Relaxed structures from a DFT study of O on As's site in Ga7AlAs8 (F-43m)

They can include metastable forms and reference structures, such as a clean host or a free molecule. Learned potentials proposed many of the starting structures, and made any amorphous part.

A periodic cell (Al4As31Ga28O, net moment 1 μB), relaxed in HSE06 with forces of up to 0.11 eV/Å left:
64
Lattice="0 11.3396 0 -11.3396 0 0 0 0 11.3396" pbc="T T T"
Ga -11.338 0.016 0
Ga -2.856 2.839 0.041
Ga -8.499 2.855 0.02
Ga -5.681 5.67 0.019
Al -5.681 0.024 0.052
As -1.408 1.428 1.437
As -9.936 4.28 1.399
As -7.103 7.111 1.397
As -1.435 7.091 1.416
As -9.921 9.939 1.418
As -4.262 9.919 1.435
As -7.074 1.506 1.508
As -4.322 4.25 1.502
Ga -8.497 0.015 2.836
Ga -2.85 0.016 2.835
Ga -11.308 2.85 2.839
Ga -8.503 5.682 2.83
Ga -2.854 5.683 2.847
Ga -5.67 8.473 2.846
Ga -0.029 8.533 2.823
Ga -5.767 2.948 3.098
As -1.406 4.254 4.246
As -9.937 7.109 4.227
As -7.086 9.915 4.248
As -4.256 1.427 4.297
As -9.821 1.502 4.271
As -4.367 6.963 4.289
As -1.44 9.937 4.272
O -6.74 3.949 4.635
Al -5.858 5.304 5.507
Ga -8.244 2.939 5.592
Ga -11.318 5.67 5.649
Al -11.294 0.03 5.664
Ga -2.805 2.832 5.689
Ga -2.88 8.439 5.663
Ga -8.495 8.479 5.659
Ga -5.656 11.308 5.681
As -9.828 4.261 7.013
As -7.069 6.973 6.979
As -7.037 1.416 7.094
As -1.39 1.411 7.094
As -4.269 4.23 7.065
As -1.408 7.072 7.078
As -9.903 9.918 7.072
As -4.243 9.897 7.096
Ga -8.505 0.012 8.491
Ga -11.288 2.84 8.474
Ga -5.635 2.826 8.533
Ga -8.493 5.686 8.498
Ga -2.856 5.67 8.48
Ga -5.678 8.441 8.456
Ga -11.336 8.51 8.491
Ga -2.822 11.333 8.515
As -9.902 1.428 9.93
As -1.427 4.248 9.899
As -7.083 4.253 9.926
As -9.926 7.089 9.915
As -4.26 7.072 9.924
As -7.065 9.938 9.894
As -1.407 9.92 9.929
As -4.246 1.399 9.956
Al -0.026 5.684 11.322
Ga -8.511 8.536 11.31
Ga -2.848 8.512 11.334

A periodic cell (Al4As31Ga28O, net moment 1 μB), relaxed in DD-RSH-CAM with forces of up to 0.16 eV/Å left:
64
Lattice="0 11.3396 0 -11.3396 0 0 0 0 11.3396" pbc="T T T"
Ga -0.002 0.018 -0.001
Ga -2.858 2.843 0.045
Ga -8.493 2.852 0.015
Ga -5.679 5.664 0.02
Al -5.688 0.028 0.06
As -1.409 1.431 1.441
As -9.931 4.277 1.4
As -7.099 7.108 1.401
As -1.436 7.092 1.411
As -9.921 9.942 1.419
As -4.27 9.919 1.435
As -7.071 1.513 1.514
As -4.326 4.245 1.509
Ga -8.496 0.015 2.838
Ga -2.857 0.02 2.836
Ga -11.31 2.853 2.845
Ga -8.492 5.667 2.836
Ga -2.856 5.687 2.847
Ga -0.024 8.528 2.823
Ga -5.664 8.466 2.856
Ga -5.785 2.97 3.105
As -1.418 4.252 4.249
As -9.929 7.1 4.23
As -7.081 9.917 4.25
As -4.267 1.438 4.291
As -9.818 1.508 4.273
As -4.373 6.951 4.307
As -1.435 9.942 4.273
O -6.745 3.959 4.63
Al -5.874 5.296 5.495
Ga -8.235 2.96 5.573
Ga -11.318 5.663 5.65
Al -11.286 0.031 5.659
Ga -2.808 2.826 5.697
Ga -2.878 8.437 5.657
Ga -8.486 8.475 5.659
Ga -5.652 11.309 5.686
As -9.82 4.257 7.008
As -7.057 6.964 6.971
As -7.044 1.428 7.084
As -1.379 1.404 7.092
As -4.281 4.24 7.054
As -1.409 7.069 7.076
As -9.9 9.919 7.066
As -4.24 9.89 7.098
Ga -8.502 0.015 8.488
Ga -11.282 2.844 8.47
Ga -5.632 2.822 8.531
Ga -8.492 5.689 8.496
Ga -2.86 5.665 8.478
Ga -5.685 8.439 8.457
Ga -11.336 8.51 8.486
Ga -2.823 11.334 8.512
As -9.902 1.427 9.929
As -1.422 4.249 9.901
As -7.08 4.253 9.918
As -9.933 7.084 9.918
As -4.263 7.071 9.923
As -7.062 9.942 9.9
As -1.408 9.919 9.925
As -4.248 1.393 9.965
Al -0.025 5.681 11.328
Ga -8.513 8.532 11.313
Ga -2.854 8.515 11.331
